Simulation summary

rhombohedral KNbO3 (space group R3m), Pb substituting for Nb, 1 in 7 | AM05 | net spin moment of the cell 0.999 μB | largest spin moment on one atom 0.072 μB
gallium aluminum nitride (Ga$_{2}$Al$_{5}$N$_{7}$) (space group #44), O$_{\mathrm{N}}$ defect (site 2 of 4), x_O = 7.14% | r²SCAN | net spin moment of the cell 0.974 μB | largest spin moment on one atom 0.045 μB
weberite-type MgAg$_{2}$GaF$_{7}$, O$_{\mathrm{F}}$ defect (next to 1 Ga), 1 out of 28 | LDA | net spin moment of the cell 1 μB | largest spin moment on one atom 0.370 μB
magnesium gallium aluminum oxide (Mg$_{2}$Ga$_{3}$AlO$_{8}$) (space group #160), neutral Mg$_{\mathrm{Ga}}$ defect, calculated in a cell of 28 atoms | TASK | net spin moment of the cell 0.999 μB | largest spin moment on one atom 0.283 μB
chalcopyrite zinc germanium diphosphide, Nb$_{\mathrm{Zn}}$ defect, 1 out of 8 | PBEsol (remark: doubtful) | net spin moment of the cell 1 μB
ordered CdS$_{0.4}$Se$_{0.6}$ (space group #8), Al$_{\mathrm{Cd}}$ defect (site 4 of 5), 1 out of 15 | HSE06 (remark: doubtful) | net spin moment of the cell 0.000 μB | largest spin moment on one atom 0.000 μB
hafnium vanadium tungsten oxide (HfV$_{2}$WO$_{10}$) (space group #75), neutral v$_{\mathrm{O}}$ defect (next to 1 V), calculated in a cell of 28 atoms | PBEsol+SOC | net spin moment of the cell 1.99 μB | largest spin moment on one atom 0.754 μB | largest orbital moment on one atom, in size 0.062 μB
TeSe2, Cl substituting for Se in a sheet, 1 in 24 | LDA | net spin moment of the cell 1.001 μB | largest spin moment on one atom 0.245 μB
delafossite LaCuO$_{2}$, Cr$_{\mathrm{Cu}}$ defect, 1 out of 8 | mBEEF | net spin moment of the cell 5 μB
Ga$_{7}$N$_{3}$As$_{4}$ (space group #146), neutral V$_{\mathrm{Ga}}$ defect (site 1 of 3), calculated in a cell of 42 atoms | r²SCAN (remark: doubtful) | net spin moment of the cell 1.075 μB
CdSe (space group Fm-3m), Cr substituting for Cd, 1 in 27 | r2SCAN+rVV10 (remark: doubtful: the moment doesn't fit the electron count, so bands are partly filled on this k-mesh) | net spin moment of the cell 3.231 μB | largest spin moment on one atom 3.162 μB
GaAl$_{7}$As$_{4}$Sb$_{4}$ (space group #160), neutral V$_{\mathrm{As}}$ defect (site 1 of 4), calculated in a cell of 48 atoms | LDA (remark: doubtful) | net spin moment of the cell 0.486 μB | largest spin moment on one atom 0.030 μB